DFT results

At the transition-state theory on r²SCAN+rVV10 level, the reaction [C6H5O3P]H* + Ru(EtCp)2 → [C6H5O3P]Ru(EtCp)* + EtCpH (Ru(EtCp)2 = bis(ethylcyclopentadienyl)ruthenium) at a full inhibitor layer of phenylphosphonic acid (bound by PhPO3H2 → PC6H6O3* + ½ H2; 4.5 per nm²), less one molecule per cell, on clean TiN(100) (surface cell area 1.78 nm², p = 10 Pa) (remark: not checked against measurements; with estimated vibrations) shows an Arrhenius desorption energy E_des of the gaseous product, T = 250 °C of 0.64 eV, a log10 A (s⁻¹) for desorption of the gaseous product at 250 °C of 18.1 and a log10(k_des/s⁻¹) of the gaseous product at 250 °C of 11.9.

According to transition-state theory on HSE06-D3(BJ)//r²SCAN+rVV10, the reaction C8H18O3P* + H2O → OctPO3H2 + OH* at a full inhibitor layer of octylphosphonic acid (bound by OctPO3H2 + OH* → PC8H18O3* + H2O; 4.1 per nm²) on amorphous SiO₂ with 4.1×10¹⁴ OH/cm² (surface cell area 1.45 nm², p = 10 Pa) (remark: r2SCAN+rVV10 missed its lab check on layers' densities and losses; one patch of a glass that a learned potential made; the reference surface relaxed to a lower form; the slab has a lower form) has an Arrhenius desorption energy E_des of the gaseous product, T = 250 °C of 1.35 eV and a log10(k_des/s⁻¹) of the gaseous product at 250 °C of 9.3.

At the transition-state theory on ωB97M-V//r²SCAN+rVV10 level, the reaction Ru(dmbd)(CO)3 → Ru(dmbd)(CO)2* + CO (Ru(dmbd)(CO)3 = tricarbonyl(2,3-dimethylbutadiene)ruthenium) on (OH + H)/Si(100)-(2×1) (1 OH and 1 H per dimer, all OH on the same side of the row) (surface cell area 1.18 nm², p = 10 Pa) (remark: not checked against measurements; with estimated vibrations) shows an Arrhenius desorption energy E_des of the gaseous product, T = 250 °C of 0.05 eV and a log10(k_des/s⁻¹) of the gaseous product at 250 °C of 12.9.

According to transition-state theory on rev-vdW-DF2//r²SCAN+rVV10, the reaction O-H* + Hf(OiPr)4 → O-Hf(OiPr)3* + iPrOH (Hf(OiPr)4 = tetraisopropoxohafnium) at a full inhibitor layer of (dimethylamino)trimethylsilane (bound by SiMe3(NMe2) + H* → SiC3H9* + C2H7N; 2.5 per nm²) on amorphous HfO₂ with 6.7×10¹⁴ OH/cm² (surface cell area 1.19 nm², p = 10 Pa) (remark: not checked against measurements; a surface atom is drawn up, over an unknown barrier; one patch of a glass that a learned potential made; with estimated vibrations) has an Arrhenius desorption energy E_des of the gaseous product, T = 250 °C of 0.46 eV and a log10(k_des/s⁻¹) of the gaseous product at 250 °C of 13.0.

According to transition-state theory on ωB97M-V//r²SCAN+rVV10, the reaction Ru(cymene)(chd·H)* + H2 → RuH(cymene)* + chd·H2 on β-Si3N4(0001) with 6.0 OH and 6.0 NH per nm², carrying the product of O-H* + Ru(cymene)(chd) → O-Ru(cymene)(chd·H)* (surface cell area 1.50 nm², p = 10 Pa) (remark: not checked against measurements; the slab has a lower form) has an Arrhenius desorption energy E_des of the gaseous product, T = 250 °C of 0.44 eV and a log10(k_des/s⁻¹) of the gaseous product at 250 °C of 12.3.